Calculated properties

hybrid DFT (HSE06) run on monoclinic ZrO2 in P21/c, Cl on O's site next to Ta on Zr's site, charge 0, spin 1, on the O site with 3 Zr at a mean 2.09 Å, about C1 symmetry, nucleus: Ta with 6 O at 2.10 to 2.22 Å and 1 Cl at 2.36 Å, part of the defect and with the most spin (remark: transition-metal guests' couplings missed their lab check; much of the isotropic part may be the PAW potential's error; the PAW potential made test molecules' isotropic parts too large; the orbital term is left out, and may be large; the isotropic part lacks core polarization; in a test radical the isotropic part was over 25% off the all-electron value) finished: principal ¹⁸¹Ta hyperfine value (smallest in size) = -333 MHz, principal ¹⁸¹Ta hyperfine value (middle in size) = -388 MHz, principal ¹⁸¹Ta hyperfine value (largest in size) = -395 MHz